At the PET-OMAD-S (machine-learned potential) level, In2Ga2AsP3 (C2, monoclinic) shows a mixing energy relative to InGaP2 and InGaAs2 in the I-42d structure of 1.944 meV per atom.

At the WC level, InGaAsP (Cc, monoclinic) (remark: doubtful: it includes the strain energy of another functional's geometry) shows a mixing energy relative to InGaP2 and InGaAs2 in the I-42d structure of 3.080 meV per atom.